Simulation summary

We ran r2SCAN on In5Sn4Bi2 (space group C2/m, #12) and found that its atomic volume is 28.4 A^3/atom.
When ordered TiTa0.5Nb2.5 (space group I4/mmm, #139) is calculated with r2SCAN, the Ti-3d N(EF) per eV per Ti atom is 1.42, the Ta-5d N(EF) per eV per Ta atom is 0.97 and the Nb-4d N(EF) per eV per Nb atom is 1.04.
When Ta2NbRu (space group P4/mmm, #123) is calculated with r2SCAN, the worst-axis ρ0λ is 11.2 ×10⁻¹⁶ Ω m².
We ran r2SCAN+U on V4O3F9 (space group P1, #1) and found that its electron effective mass at 16° from [1−1−1] is 10 mₑ, its electron effective mass at 26° from [11−1] is 14 mₑ and its electron effective mass at 28° from [1−11] is 49 mₑ.
We ran r2SCAN on Ba2Ca4Ni (space group I4/mmm, #139) and found that its theoretical electronic band gap is 0.00 eV.
We ran r2SCAN on SrAg3Au8 (space group R3m, #160) and found that its worst-axis ρ0λ is 21.0 ×10⁻¹⁶ Ω m².
We ran r2SCAN shifted to the HSE06 gap on YP3O9 (space group Cc) and found that its E_onset (direct absorption, α = 1/μm) is 8.48 eV, its theoretical energy difference ΔE (absorption onset minus band gap) is 0.82 eV, its E_onset (direct absorption, α = 10/μm) is 8.65 eV, its direct absorption coefficient at 589 nm is 0.00 per μm and its ideal PCE at 0.5 μm absorber thickness (direct transitions only) is 0.0 %.
We ran r2SCAN on Ba4Pd3In (space group Pmm2) and found that its plasma frequency is 2.40 eV, its RMS Fermi velocity is 3.65 ×10⁵ m/s, its resistivity–mean free path product (ρλ) is 34.8 ×10⁻¹⁶ Ω m², its lowest plasma frequency ωp is 1.42 eV, its maximum Drude plasma frequency is 2.95 eV and its resistivity–mean free path product along the best axis is 26.5 ×10⁻¹⁶ Ω m².
When ZrTaC2 (space group P4/mmm, #123) is calculated with r2SCAN, the imaginary dielectric function ε2 (interband only) at 3 eV is 9.8 and the imaginary dielectric function ε2 (interband only) at 5 eV is 13.
We ran HSE06 on Ce2NCl3 (space group Ibam) and found that its largest unsigned sphere-projected magnetic moment among cerium sites is 0.94 μ_B.
We ran r2SCAN on ScZrFeCu (space group F-43m, #216) and found that its modulus of elasticity in shear is 43.6 GPa, its Young's modulus is 115 GPa, its Poisson coefficient is 0.31, its ρ is 6.39 g/cm3, its bulk modulus B is 102 GPa and its Ranganathan–Ostoja-Starzewski anisotropy index is 0.01.
We ran r2SCAN+rVV10 on C9H10N4O3 (space group P-1, #2) and found that its number of electrons in occupied 2p states per N atom is 3.5 and its nitrogen 2p band centre (filled states only, valence band top at zero) is -3.79 eV.
We ran r2SCAN+rVV10 on VMoTe4 (space group P-6m2, #187) and found that its electron DOS mass mde is 1.9 mₑ, its effective density of states in the conduction band at 300 K is 6.7e+19 cm^-3, its separation between the lowest conduction band and the next one of the same spin is 0.69 eV, its absolute energy difference between the majority- and minority-spin conduction band edges is 0.10 eV, its effective mass of a hole (m*h) is 1.6 mₑ and its mdh* is 1.4 mₑ.
We ran r2SCAN on YPd4Au5 (space group C2/m) and found that its L* value is 80, its a* (CIELAB colour) is -1, its yellowness (b*) is 5 and its chroma (C*ab) is 5.
We ran r2SCAN on SrBiO2F (space group P21/m, #11) and found that its second-order elastic constant C46 is -9.1 GPa.
When ZrFe4Ge6 (space group I-42m, #121) is calculated with r2SCAN, the electric field gradient Vzz at Zr is 10.7 ×10²¹ V/m², the quadrupole asymmetry parameter for zirconium is 0.01, the absolute value of eQV_zz/h at the zirconium nucleus is 45.4 MHz, the highest Zr NQR frequency is 13.6 MHz, the electric field gradient Vzz at Fe is 3.00 ×10²¹ V/m² and the quadrupole asymmetry parameter for iron is 0.41.